Simulation summary

Calculations on La4InSnO [Cmcm] with r2SCAN yield an average volume of lanthanum atoms by Bader partitioning of 26.3 Å3, an average volume of indium atoms by Bader partitioning of 44.5 Å3, an average volume of tin atoms by Bader partitioning of 47.4 Å3 and an average volume of oxygen atoms by Bader partitioning of 13.8 Å3.

Calculations on ScMnGa [No. 74] with r2SCAN (remark: metallic, and in good metals electrons carry most of the heat) yield a ratio of bulk to shear moduli (K/G) of 1.34, a speed of longitudinal sound waves of 5.49 km/s, a transverse speed of sound of 3.36 km/s, a Debye-averaged speed of sound of 3.71 km/s, a characteristic Debye temperature Θ of 429 K and a minimal lattice thermal conductivity (k_min) of 1.0 W/(m·K).

With r2SCAN+rVV10, we obtain for CaZrBi2 [R-3m] an interband ε2 at 3 eV of 11 and an interband ε2 at 5 eV of 9.9.

Calculations on CsN3S2O4 [P21/c] with r2SCAN yield a single-crystal elastic constant C11 of 18.6 GPa, a single-crystal elastic constant C12 of 8.4 GPa, a single-crystal elastic constant C13 of 9.3 GPa, a single-crystal elastic constant C22 of 21.2 GPa, a single-crystal elastic constant C23 of 8.0 GPa and a single-crystal elastic constant C33 of 18.6 GPa.

Calculations on Cs2Sn2SeS2 [C2/m] with r2SCAN+rVV10 yield an avg. Bader charge (Cs) of 0.79 e, an avg. Bader charge (Sn) of 0.85 e, an avg. Bader charge (Se) of -1.03 e and an avg. Bader charge (S) of -1.12 e.

With r2SCAN+rVV10, we obtain for Hf(SeO3)2 [No. 146] a single-crystal elastic constant C11 of 87.8 GPa, a single-crystal elastic constant C12 of 22.8 GPa, a single-crystal elastic constant C13 of 12.8 GPa, a single-crystal elastic constant C33 of 30.3 GPa, a single-crystal elastic constant C44 of 15.2 GPa and a single-crystal elastic constant C14 of 4.0 GPa.

With r2SCAN+U, we obtain for VOF [Pmn21] a spontaneous magnetization of 0.71 T.

With r2SCAN, we obtain for Ba3Ga(BO3)3 [No. 148] an elastic shear modulus of 46.5 GPa, a Young modulus of 120 GPa, a Poisson ratio (ν) of 0.29, a D_calc of 5.20 g cm⁻³, a bulk modulus under hydrostatic loading of 94.0 GPa and a universal anisotropic index of 0.44.

Calculations on KPuSn2Br8 [No. 10] with HSE06 yield a calculated Eg of 2.7 eV.

Calculations on Ca3Sn [P63/m] with r2SCAN yield an electronic density of states N(EF) with SO coupling of 0.30 per eV per atom.

Calculations on GaAtCl [No. 12] with r2SCAN+rVV10 shifted to the HSE06 gap yield a calculated absorption threshold measured from the band-gap energy of 0.04 eV, a direct-transition absorption onset at α = 10 × 10⁴ cm⁻¹ of 3.41 eV, an α_dir(589 nm) of 0.00 per μm and an ideal PCE at 0.5 μm absorber thickness (direct transitions only) of 11.8 %.

With r2SCAN + spin-orbit coupling, we obtain for NiRhPd [No. 8] a magnetocrystalline anisotropy coefficient of 1.92 MJ/m³, an E_MCA of 0.24 meV per magnetic atom, an anisotropy field of 7.7 T, a hardness parameter κ of 2.49, a theoretical maximum energy product of 77 kJ/m³ and a net spin magnetization of 0.62 T.

With r2SCAN, we obtain for Nb6MoRh [Pm-3] a g(EF) of 0.81 per eV per atom.

With r2SCAN, we obtain for NbRh3Al2 [P4/mmm] an ε′(633 nm) of 3.4 and a dielectric loss factor ε″ at 633 nm wavelength of 22.

With r2SCAN+U, we obtain for CrRuO4 [No. 109] a ratio of bulk to shear moduli (K/G) of 2.49, a speed of longitudinal sound waves of 7.65 km/s, a transverse speed of sound of 3.92 km/s, a Debye-averaged speed of sound of 4.39 km/s, a characteristic Debye temperature Θ of 601 K and a minimal lattice thermal conductivity (k_min) of 1.8 W/(m·K).

With r2SCAN, we obtain for Y3Ni2Sn3 [No. 63] an intensity reflection coefficient at 450 nm of 45 %, an intensity reflection coefficient at 550 nm of 45 %, an intensity reflection coefficient at 633 nm of 47 % and an intensity reflection coefficient at 650 nm of 46 %.